Compound	Symmetry	Functional	Result
In3C2F	P1	DFT (r2SCAN)	theoretical E_gap 0.0 eV
Rh4FeCuLi2O9	P-6m2	r²SCAN+U	heat of formation -1.3 eV atom⁻¹
Pd2Ca2O5	P2_1/c	DFT (r2SCAN)	V/N 13 A^3/atom
Pb2Sr	P-3m1	r²SCAN+rVV10	heat of formation -0.5 eV atom⁻¹
Ga3YN4	Cmc2_1	DFT (r2SCAN)	V/N 12 A^3/atom
MnNiAs	P4/nmm	DFT (r2SCAN)	total magnetic moment per atom 0.0 Bohr magnetons per atom
Sc2CaSrO5	Cmcm	DFT (r2SCAN)	total magnetic moment per atom 0.0 Bohr magnetons per atom
Be3BaO4	P-62c	DFT (r2SCAN)	total magnetic moment per atom 0.0 Bohr magnetons per atom